crystal	system	functional	remark	estimated kinetic energy of outward center-of-mass motion of escaped SiBr for a recoil of 17.86 eV [eV]
initially clean Si(100)-p(2×2) (asymmetric dimers) with 0.8 HBr/nm² added	recoil ejection of SiBr from the surface, SiBr recoiling as a unit along the outward normal, bound to the surface by 3 Si–Si bonds, its Si initially 2.09 Å below the uppermost atom, 1.18 nm² supercell at 0 K	r2SCAN molecular dynamics	not checked against measurements; it's so stretched that it may come apart	6.43